## cubic gallium(III) arsenide (space group F-43m, cubic), substitutional S on the As site at a perfect screw dislocation, Burgers vector 1/2⟨110⟩, line along ⟨110⟩, core structure: glide set, reconstructed with a double period, one defect per 16.0 Å of line
r²SCAN results
remark: this method missed its lab check in Si
defect–dislocation interaction energy, attraction counted as positive, Fermi energy 0.14 eV above the valence band edge: 0.54 eV
defect–dislocation interaction energy, attraction counted as positive, Fermi energy 0.79 eV above the valence band edge: 1.33 eV

## the second transition state in the aqueous oxidation of the Si-Si bond of SiH2(SiH3)-SiH3 (a cluster model of silicon) by H2O2 with NH3, 3 further explicit waters, etchant at 1 mol/L, its parts already together, multistep oxidation; at this point: Si-O forms, Si-Si breaks and O-O breaks
B3LYP-D4/C-PCM results
Si(central)–Si(leaving) bond length: 2.460 angstrom
imaginary frequency magnitude: 456 cm^-1

## Σ29 (730)[001] symmetric tilt grain boundary in bcc Ta
r2SCAN + Landauer transport results
remark: this method missed its lab check
ASR (area-specific resistance): 0.791 fΩ m²
mean electron reflectivity: 58.1 %
area-normalised Landauer conductance, G/A: 0.7346 ×10¹⁵ S/m²

## gas-phase dissociation SnMe(OMe)2 → SnMe(OMe) + OCH3
PBE0-D3(BJ)//ωB97X-D3(BJ) results
remark: not checked against measurements
0 K bond dissociation energy: 1.73 eV

## AbC BaC-stacked antiparallel heterobilayer of HfSe<sub>2</sub> on ZrSe<sub>2</sub>, stacking sequence read from the bottom up, capital letters denote anions, lattice-matched by strain
optB86b-vdW results
remark: not checked against measurements
potential step ΔV (upper minus lower vacuum): -49.4 mV
interlayer shear mode of rigid layers: 12.3 cm^-1
interlayer breathing mode frequency in the rigid-layer approximation: 29.4 cm^-1

## gas-phase dissociative electron attachment e⁻ + GeMe3F → GeMe2F⁻ + CH3
ωB97M-V//ωB97X-D3(BJ) results
remark: not checked against measurements
thermodynamic threshold (T = 0 K): 1.70 eV

## a Si vacancy near the interface of pseudomorphic Si0.75Ge0.25 on Si(001), 3.4 Å into the Si from interface 1, at a site bonded to 4 Si
HSE results
remark: one site in one model; this method missed its lab check; includes rebonding
vertical transition level relative to the valence band maximum of Si<sub>0.75</sub>Ge<sub>0.25</sub>, q = -1 → -2: 0.97 eV
Franck-Condon relaxation energy in charge state -2 after the vertical transition from -1: 0.37 eV
vertical transition level relative to the valence band maximum of Si<sub>0.75</sub>Ge<sub>0.25</sub>, q = -2 → -1: 0.43 eV
Franck-Condon relaxation energy in charge state -1 after the vertical transition from -2: 0.18 eV
ΔQ between the relaxed geometries of charge states -1 and -2: 6.0 amu^½ Å

## slab model of the monoclinic HfO<sub>2</sub> (-101) surface (P21/c, free-standing, 8 cation layers), -3% equibiaxial strain, adsorbate-free
LDA on r2SCAN+rVV10 geometries results
remark: not checked against measurements
specific surface energy (mean of both faces, relative to the equally strained crystal): 1.7 J/m2
total energy minus that of the strain-free bulk P21/c structure: 469.1 meV per cation
E<sub>bulk</sub>(parent crystal, same strain) − E<sub>bulk</sub>(monoclinic P21/c, unstrained): 34.8 meV per cation
magnitude of the vacuum-level step across the film: 0.00 eV

## zinc-blende SiC (3C, F-43m) with 6.25% N substitution on the C sublattice (3.0×10²¹ dopants/cm³), host at its undoped r2SCAN lattice constants, with an ordered array of neutral impurities
r²SCAN results
remark: not checked against measurements
average relative change in lattice parameter for an unconstrained cell: -0.288 %
dopant lattice expansion coefficient β = (Δa/a)/N: -0.95 Å^3
calculated change in E<sub>g</sub> due only to the lattice strain from the dopants: -0.006 eV

## CCHCHCCHCC* dissociation into CCHCHC* and CHCC* on Mo(110)
optB88-vdW//rev-vdW-DF2 results
remark: not checked against measurements
reaction energy at infinite separation of the adsorbed species: -0.09 eV

## S at the Σ5 symmetric tilt grain boundary on the (310) plane with [001] tilt axis in fcc Ir, lowest-energy site, one solute atom per 0.94 nm²
r²SCAN results
shortest S-Ir distance from the solute: 2.26 angstrom
Bader partial charge of the S impurity atom: -0.29 e
Voronoi volume V<sub>V</sub> of solute S: 12.9 Å^3

## the reaction Ru(C2H5)Cp(CO)2* → Ru(C2H5)Cp(CO)* + CO* on Ru(10-15)
harmonic transition-state theory on rev-vdW-DF2 results
remark: this method missed its lab check on barriers
lg(k<sub>fwd</sub>/s⁻¹) at 200 °C: 9.2
lg(k<sub>fwd</sub>/s⁻¹) at 300 °C: 9.8
lg(k<sub>fwd</sub>/s⁻¹) at 400 °C: 10.3
log10 of the reverse rate constant in s⁻¹ at 300 °C, per site at unit coverages: -6.8
common logarithm of the reaction probability per molecule striking the surface from the gas at 300 °C: 0.0